{"formula": "NaCl-type GaTe", "case": "Sb at the Ga position (Sb(Ga)), 1/16 substitution", "xc": "PET-OMAD-S (machine-learned potential)", "substitutional energy [eV]": 0.4}
{"formula": "InSnSb", "sg": "P3m1", "case": "Pb substituting for In, 1 in 9", "xc": "HSE06 hybrid DFT", "remark": "doubtful", "density of states within about 0.4 eV of the Fermi energy [states/eV per atom]": 0.436}
{"formula": "Ba2AgO3", "sg": "Immm", "case": "N substituting for O (next to 2 Ag), 1 in 15", "xc": "r2SCAN meta-GGA", "a-axis lattice constant [angstrom]": 3.759, "b-axis lattice constant [angstrom]": 4.300, "c-axis lattice parameter [angstrom]": 13.51, "average distance from the dopant site to its 2 nearest neighbors [angstrom]": 2.115, "atomic volume change ΔΩ/Ω0 [%]": 0.090}
{"formula": "ScSeS", "sg": "C2/m", "case": "(110)-oriented surface, 14.5-Å-thick slab", "xc": "vdW-DF3-opt2", "ionisation energy [eV]": 4.5}
{"formula": "Hf2NbC3", "sg": "P-3m1", "case": "(10-10)-oriented surface, 11.1-Å-thick slab", "xc": "r2SCAN+SOC", "density of states within about 0.2 eV of the Fermi energy [states/eV per atom]": 0.257}
{"formula": "Ca2MgWO6", "sg": "P21/c", "case": "(010) surface, 5.6 Å film", "xc": "HSE06 hybrid DFT", "theoretical smallest valence-to-conduction band gap at the same k-point [eV]": 4.441}
{"formula": "Sc3InAl3N7", "sg": "Cm", "case": "Zr at the Sc position (Zr(Sc)) (site 3 of 3), 1/9 substitution", "xc": "r2SCAN meta-GGA", "a-axis lattice constant [angstrom]": 9.623, "b-axis lattice constant [angstrom]": 4.425, "c-axis lattice parameter [angstrom]": 6.870, "average distance from the dopant site to its 6 nearest neighbors [angstrom]": 2.227, "atomic volume change ΔΩ/Ω0 [%]": 0.517}
{"formula": "Nb2CoAl3", "sg": "P6_3/mmc", "xc": "r2SCAN meta-GGA", "formation energy from the elements [eV per atom]": -0.5}